Simulation summary

Within r²SCAN+rVV10, monoclinic (P21/c) ZrO2 with Eu on 12.5% of the cation sites and compensating vacancies on 3.12% of the O sites (stress-free, one quasi-random Zr28Eu4O62 cell) is found to have an effective coordination number of europium of 6.7, an average bond length of Eu of 2.324 angstrom, an effective coordination number of zirconium of 6.5, an average bond length of Zr of 2.137 angstrom, an effective coordination number of oxygen of 3.3 and an average bond length of O of 2.151 angstrom.